Simulation summary

GGA-PBEsol predicts that TiSiC2 [P3m1] (+1% uniaxial deformation along [1-100]) has a shear sound speed (polycrystalline) of 4.628 km/s and a Θ_D (elastic) of 682.4 K.